r2SCAN+rVV10 run on orthorhombic Cu3Sn(021) on hexagonal Li3As(0001) (remark: this method failed a lab check: work of separation) finished: work of separation = 0.922 J/m²
r2SCAN+rVV10 run on hexagonal TaS2(0001) on rhombohedral ZnSnF6(01-12) finished: shortest distance across = 2.92 Å, interface dipole = -0.0518 eV
r2SCAN+rVV10 with HSE06 band edges run on PuBr3-type DyCl3(001)/orthorhombic Al2TiO5(023) (remark: 4f levels left out) finished: valence offset (film less substrate) = 0.517 eV, conduction offset (film less substrate) = 0.580 eV
r2SCAN+rVV10 with HSE06 band edges run on F-43m ZnS(110) on F-43m CdTe(110) finished: valence offset (film less substrate) = -0.995 eV, conduction offset (film less substrate) = 1.12 eV
r2SCAN+rVV10 run on L12 HfIr3(100) on cubic CaS(100), lattice match 2 (remark: this method failed a lab check: work of separation) finished: work of separation = 1.80 J/m²
r2SCAN+rVV10 with HSE06 band edges run on Ia-3 Y2O3(110) on P42/nmc ZrO2(100) finished: valence offset (film less substrate) = -0.231 eV, conduction offset (film less substrate) = -0.245 eV
r2SCAN with HSE06 band edges run on a-HfO2/Pd3Hf interface (remark: a learned potential made the glass; doubtful) finished: hole barrier = 3.73 eV
DFT (r2SCAN) run on Ba3Pt on amorphous HfO2 (remark: a learned potential made the glass; this method failed a lab check: effective work function on HfO₂) finished: effective work function = 3.23 eV
DFT (r2SCAN) run on ScZrTaOs3 [P4mm] finished: net magnetic moment = 0.00 μB/atom
HSE06 + spin-orbit coupling run on In0.5625Al0.0625Ga0.375As/In0.25Ga0.75As0.75Sb0.25 on InP(001) finished: electron barrier from the first layer into the second = 0.138 eV, hole barrier from the first layer into the second = -0.295 eV, calculated first layer's gap = 0.691 eV, calculated second layer's gap = 0.534 eV
r2SCAN+rVV10 with HSE06 band edges run on orthorhombic AlGaN2(010) [wurtzite (10-10)] with an α-Ti3AlC2(0001) overlayer, lattice match 4 (remark: this method failed a lab check: a barrier's change between two metals on one substrate) finished: electron barrier = 1.70 eV, hole barrier = 2.69 eV
r2SCAN+rVV10 with HSE06 band edges run on cubic CaS(100)/tetragonal Cu2CdGeSe4(001) finished: valence offset (film less substrate) = -1.04 eV, conduction offset (film less substrate) = 1.52 eV
r2SCAN with HSE06 band edges run on Ag on AlAs(110) (remark: this method failed a lab check: a barrier's change between two contacts on one III–V crystal; this method failed a lab check: a barrier's change between two nitrides or other such compounds on Si or Ge) finished: electron barrier = 0.998 eV, hole barrier = 0.994 eV
r2SCAN+rVV10 run on cubic Ir(111) on trigonal SiO2(10-11), lattice match 3 finished: shortest distance across = 1.99 Å
r2SCAN+rVV10 run on rhombohedral RhF3(0001) on SnSe(100) (Pnma) finished: work of separation = 2.81 J/m², shortest distance across = 2.07 Å, interface dipole = 2.39 eV
r2SCAN+rVV10 run on Pm-3m BaZrO3(100) on I41/amd YPO4(110) finished: work of separation = 1.14 J/m², shortest distance across = 2.17 Å, interface dipole = -1.43 eV